Computed values

- Zr₂SnO₅ (space group P2₁/c, no. 14): hybrid DFT (HSE06) calculated band-gap energy 3.20 eV